DFT results

r2SCAN+U run on triclinic MoCu3O6 (P1) finished: volume = 11 Å³/atom